Calculated properties

At the DFT (r2SCAN) level, BaHfBi₂O₈ [C2/m] (remark: doubtful: two programs disagree under PBEsol) shows an average electron effective mass of 0.32 m_0.